When SnSi7C8 (Cm) is calculated with GFN1-xTB (tight binding), the hole effective mass (harmonic mean over directions) is 1.166 m_e.
When HfZr2TiO8 (P-42m) is calculated with DFT-PBE (remark: doubtful), the hole effective mass (harmonic mean over directions) is 2.321 m_e.
When Li₅PO (F4̄3m, No. 216) is calculated with DFT (r2SCAN), the hole effective mass (harmonic mean over directions) is 0.443 m_e.
When MgAlInO₄ (R3m, No. 160) (+3% shear strain between [11-20] and [0001]) is calculated with r²SCAN+D3(BJ)-ATM (remark: doubtful), the hole effective mass (harmonic mean over directions) is 2.286 m_e.
When germanium(II) oxide (Pnma, No. 62) is calculated with optB88-vdW, the hole effective mass (harmonic mean over directions) is 0.576 m_e.
When Zr₂HfSiO₈ (C222, No. 21) is calculated with DFT-PBEsol (remark: doubtful), the hole effective mass (harmonic mean over directions) is 3.309 m_e.
When NbNaN₂ (R3̄m, No. 166) is calculated with DFT (r2SCAN) (remark: doubtful), the hole effective mass (harmonic mean over directions) is 0.341 m_e.
We ran DFT-PBEsol on NbTaO₅ (Pm, No. 6) (+2% biaxial strain in the (001) plane) (remark: doubtful) and found that its hole effective mass (harmonic mean over directions) is 2.213 m_e.
When cubic perovskite YAlO3 (Pm-3m) is calculated with DFT-PBE, the hole effective mass (harmonic mean over directions) is 0.748 m_e, the G_VRH is 137.7 GPa, the Hill-averaged Young's modulus is 336.5 GPa, the elastic stiffness constant C11 is 368.7 GPa and the elastic stiffness constant C12 is 117.8 GPa.
We ran LAK on Al₈P₃As₅ (P2, No. 3) (on the lattice of Ga8P3As5) and found that its hole effective mass (harmonic mean over directions) is 0.333 m_e.
When TiSnPb₂O₆ (P4mm, No. 99) is calculated with DFT (r2SCAN), the hole effective mass (harmonic mean over directions) is 0.705 m_e.
When Na2Li3F5 (I4/mmm) (+1.5% biaxial strain in the (001) plane) is calculated with PW91 (remark: doubtful), the hole effective mass (harmonic mean over directions) is 3.485 m_e.
We ran DFT-PBE on Zn₃Cd₃MgO₇ (Cm, No. 8) (+1.6% uniaxial strain along [001], other dimensions held) and found that its hole effective mass (harmonic mean over directions) is 0.257 m_e, its elastic strain energy is 1.769 meV per atom and its uniaxial stress (tension positive) is 2.767 GPa.
When TiSiC₂ (P6₃mc, No. 186) (-4.5% uniaxial strain along [1-100]) is calculated with DFT-PBE, the hole effective mass (harmonic mean over directions) is 0.473 m_e, the elastic strain energy is 20.86 meV per atom and the uniaxial stress (tension positive) is -12.37 GPa.
When W₄S₅Te₃ (Cm, No. 8) is calculated with optB88-vdW, the hole effective mass (harmonic mean over directions) is 0.862 m_e.
When GaIn₃O₆ (R3, No. 146) is calculated with PBE+U (remark: doubtful), the hole effective mass (harmonic mean over directions) is 1.666 m_e.